Simulation summary

At the r2SCANh level, Zn2Ti5O12 [R-3, No. 148] shows a total magnetic moment per atom of 0.00 Bohr magnetons per atom.
According to r2SCAN meta-GGA, MgZn2-type TbRe2 (remark: 4f moments left out) has a total magnetic moment per atom of 0.00 Bohr magnetons per atom.